{"compound": "TiTaGe₂Si₂(110) surface", "space_group": "F222, no. 22", "system": "film 8.5 angstroms in thickness", "method": "PBEsol", "DOS within ~0.2 eV of E_F [states/eV per atom]": 0.611}
{"compound": "SnHfO₄(110) surface", "space_group": "I4₁md, no. 109", "system": "film 7.3 angstroms in thickness", "method": "r2SCAN", "mean nearest-neighbor separation [angstrom]": 1.998, "slab thickness between the outermost nuclei [angstrom]": 6.795, "minimum interatomic distance [angstrom]": 1.960}
{"compound": "ordered Si₁.₅Ge₀.₅C(100) surface", "space_group": "I4̄m2, no. 119", "system": "film 6.5 angstroms in thickness", "method": "PBEsol", "mean nearest-neighbor separation [angstrom]": 1.940, "slab thickness between the outermost nuclei [angstrom]": 5.657, "minimum interatomic distance [angstrom]": 1.820}
{"compound": "Hg3Zn3TeS2Se3", "space_group": "P31m", "method": "Stillinger-Weber (force field)", "incompressibility [GPa]": 66}
{"compound": "Cd₃SeTe₂", "space_group": "P3m1, no. 156", "system": "neutral vacant cadmium site (next to 1 Se and 3 Te), calculated in a cell of 24 atoms", "method": "BLYP", "remark": "doubtful", "total spin moment m_s of the cell [μ_B]": 0.289, "largest local magnetic moment (spin contribution) [μ_B]": 0.075}
{"compound": "ordered W₀.₅Mo₀.₅Se₁.₅Te₀.₅", "space_group": "C2/m, no. 12", "system": "2D form, 1L nanosheet", "method": "r2SCAN+D3(BJ)", "remark": "doubtful", "VBM depth below vacuum [eV]": 5.50}
{"compound": "ScLuO₃", "space_group": "C2/m, no. 12", "method": "PBE", "atomic volume [Å³/atom]": 12.3}
{"compound": "ordered Si₀.₅Ge₀.₂₅Sn₀.₂₅(112̄0) surface", "space_group": "R3m, no. 160", "system": "8.2 Å thick hydrogen-passivated film", "method": "HSE06", "VBM depth below vacuum [eV]": 4.99}